{"formula": "Zn5HgSe4Te2", "sg": "P31m", "xc": "Stillinger-Weber (force field)", "bulk modulus [GPa]": 69}
{"formula": "ScOCl", "sg": "Pmmn", "case": "two-dimensional structure, 2 layers", "xc": "HISS", "calculated smallest direct gap [eV]": 6.905}